DFT results

Q: What does PET-MAD-S 1.6 (machine-learned potential) give for Zr6MoWN12 (Cm)?
A: The average volume per atom is 12 Å³ per atom.